Calculated properties

formula  system  functional  remark  initial-state Zn 1s core-level shift (CLS) from the mean Zn binding energy in the defect-free film [eV]  Zn 1s BE shift (initial state only, same atom, defective minus pristine) [eV]
amorphous 1:1:4 indium-gallium-zinc oxide  Zn atom (bonded to 4 O; 3.82 Å from the defect) at interstitial H (charge -1; as a hydroxyl; nearest metals Zn at 2.2 Å, Zn at 2.4 Å, Zn at 2.4 Å, Ga at 2.6 Å and In at 2.9 Å)  r²SCAN  not checked against measurements; a learned potential made the glass; it may ionize in a larger cell; metals trap two of the electrons, and in HSE06 such forms are almost never as stable as charge +1; without the cell's charged background, about 0.2 eV higher per unit of positive charge; with the core hole its sign may differ  -0.14  0.04
amorphous Ga-Zn oxide (Ga:Zn = 1:5)  Zn atom (bonded to 4 O; 3.02 Å from the defect) at interstitial H (charge -1; as H on metal; nearest metals Zn at 1.7 Å, Zn at 2.0 Å, Zn at 2.2 Å, Zn at 3.0 Å and Ga at 3.2 Å)  r²SCAN  not checked against measurements; a learned potential made the glass; usually not the lowest form at this charge; without the cell's charged background, about 0.2 eV higher per unit of positive charge; with the core hole its sign may differ  -0.14  -0.03